compound	symmetry	functional	remark	density [g cm⁻³]
Ni6GaAl2	P-3m1	DFT (r2SCAN)	elastically unstable	7.78
AlCuF₅	Immm	DFT (r2SCAN)	-	3.88